DFT results

1. Si: silicon with 1 F and 2 Si added, structure bf5453: PBEsol total energy change from the initial state -0.14 eV